DFT results

## La4RuGe3 (Pmm2), 99Ru Mössbauer spectrum
DFT-r2SCAN results
isomer shift against Ru metal (Ru): -0.49 mm/s
quadrupole coupling (Ru): -1.18 mm/s
field gradient Vzz (Ru): -15.2 ×10²¹ V/m²
field gradient's asymmetry (Ru): 0.53